Calculated properties

Mo6SnGe in Pm-3 by GGA-PBEsol => bulk modulus 244 GPa
orthorhombic N1 Sc2 Zr1 in Immm by PET-OMAD-S (machine-learned potential) => bulk modulus 95 GPa
tetragonal Lu2 Ni1 Rh1 in P4/mmm by GGA-PBEsol => lowest optical phonon at the zone centre (negative if imaginary) 73.14 cm⁻¹
tetragonal Cd1 Cs1 F4 Tl1 in I4mm, same cell size and shape as CsMgTlF4 by r2SCAN meta-GGA => mean distance to the nearest neighbour 2.344 Å, mean distance from the Cd site to its 6 nearest neighbours 2.145 Å
orthorhombic B1 In1 N1 P1 in Pmc21 by MACE-MPA-0 (machine-learned potential) (remark: without LO-TO splitting) => highest zone-center phonon 660 cm-1
monoclinic Ag3 Ni1 Pd1 in P2/m, under an applied pressure of 8 GPa by GGA-PBEsol => lattice constant a 4.730 Å, lattice constant b 2.735 Å, lattice constant c 11.13 Å, density 11.38 g/cm³, mean distance to the nearest neighbour 2.651 Å, shortest distance from Ag to its first shell of neighbours 2.601 Å
CsIBr2 in R-3m by r2SCAN meta-GGA => hole mass (harmonic mean over directions) 1.455 m_e
BaSrCl4 in R-3m by r2SCAN meta-GGA => formation energy -2.90 eV/atom
tetragonal Pb4 S1 Se2 Te1 in P4/mmm, -1% (001) biaxial strain by DFT-LDA => volume 27.2 Å³/atom
cubic Al2 Co1 Cu1 in Fm-3m by SCAN => volume 11.9 Å³/atom
hexagonal Ag3 Al1 in P63/mmc by GGA-PBEsol => volume 16.2 Å³/atom
orthorhombic C3 Si2 Zr1 in Imm2 by GGA-PBEsol (remark: without LO-TO splitting) => highest zone-center phonon 791 cm-1
monoclinic Ni1 O6 Zn5 in C2/m by HSE06 hybrid DFT => volume 9.7 Å³/atom
rhombohedral Bi1 Li1 Te2 in R-3m by PET-OMAD-S (machine-learned potential) => bulk modulus 31 GPa
zinc-blende CdTe in F-43m, +3% uniaxial strain along [110] by GGA-PBEsol => theoretical smallest direct gap 0.556 eV [experimental value: unstrained CdTe (zinc blende, F-43m): band gap = 1.5 eV]
hexagonal Ir2 Sc3 Sn3 in P-62m by r2SCAN meta-GGA => lattice constant a 7.507 Å, lattice constant c 3.243 Å, density 9.186 g/cm³, mean distance to the nearest neighbour 2.822 Å
tetragonal F2 Ra2 Se1 in I4/mmm by DD-PBE0 => theoretical band gap 4.41 eV
Sc3Ni2Ga in P4/mmm by GGA-PBEsol => resistivity at 300 K 23.2 μΩ cm
Na2Li2ZrO4 in C2/m by GGA-PBEsol => electron effective mass 0.60 m_e
tetragonal Ag1 Al4 Si1 in P4/mmm by SCAN+rVV10 => formation energy 0.02 eV/atom
cubic As1 Cu3 S4 in P-43m, uniaxial strain ε = -1% along [110] by r2SCAN meta-GGA => density of states within about 0.2 eV of the Fermi level 0.273 states/eV per atom, energy relative to the unstrained cell 0.489 meV/atom, uniaxial stress, positive in tension -0.901 GPa
ε-TaN in P-62m by GGA-PBEsol => lowest optical phonon at the zone centre (negative if imaginary) 148.1 cm⁻¹
Ta3W5 in I-4m2 by r2SCAN meta-GGA => density of states within about 0.2 eV of the Fermi level 0.439 states/eV per atom
Ti4GaSn in P-6m2 by GGA-PBEsol => lowest optical phonon at the zone centre (negative if imaginary) 76.49 cm⁻¹